Simulation summary

Crystal & Space group & System & Method & Remark & Result \\
\hline
O$_4$WZn(010) slab & P2$_1$/c, no. 14 & 9.3-Å-thick slab & GAM & - & ionisation energy 7.39 eV \\
V6GeSb & Pm-3 & Zn substituting for Ge, 1 in 4 & HSEsol & doubtful: the cell isn't fully relaxed & electronic density of states near the Fermi level (within about 0.4 eV) 0.781 states/eV per atom \\
CsCl-type FeSi & - & Ir at the Si position, site fraction 1/16 & r2SCAN meta-GGA & - & electronic density of states near the Fermi level (within about 0.4 eV) 0.505 states/eV per atom \\
CuIn$_4$Mg & I4/mcm, no. 140 & Li at the Mg position, site fraction 1/4 & TM & doubtful: it includes the strain energy of another functional's geometry & energy of substitution -0.45 eV \\
karrooite (MgO$_5$Ti$_2$) & Cmcm, no. 63 & W at the Mg position, site fraction 1/6 & r²SCAN+D3(BJ)-ATM & - & net spin magnetisation per cell 4 Bohr magnetons \\
Ta$_5$Te$_2$ & I4/mmm, no. 139 & freestanding sheet, 2-layer-thick film & HSE12s & - & electronic density of states near the Fermi level (within about 0.2 eV) 0.461 states/eV per atom \\
FrAsTeO6 & P312 & neutral Li interstitial, 27-atom cell, from the pure elements & DFT (PBEsol) & doubtful: the cell isn't fully relaxed & ΔE$_f$ 0.57 eV \\
MgPdSi$_2$Sr(100) slab & I-4m2, no. 119 & 8.5-Å-thick slab & r²SCAN+rVV10 & - & surface energy 1.25 J/m2 \\